Simulation summary

tetragonal Al$_2$ScSi (space group No. 119), Pb substitutional on Si, dopant: Pb, 11.1%
functional: HSE12
density of states within about 0.4 eV of the Fermi level: 0.277 states/eV per atom